DFT results

ZrCu7Al5 in Cm, No. 8, zinc-for-aluminum substitution (next to 5 Al, 8 Cu and 1 Zr), site fraction 1/10
functional: r²SCAN-L
remark: doubtful: it includes the strain energy of another functional's geometry
energy of substitution: 0.50 eV

SrRh5P2 in Immm, No. 71
functional: DFT (PBEsol)
elastic Debye temperature θD: 378.0 K

(11-20)-oriented Zr2TaC2N surface in P3m1, No. 156, 6.5 Å thick
functional: SevenNet-0 (machine-learned potential)
γ_surf: 2.41 J m⁻²

Fe2Co8Ni5Pd in Cm, No. 8
functional: PET-OMat-S (machine-learned potential)
E_f: 0.02 eV/atom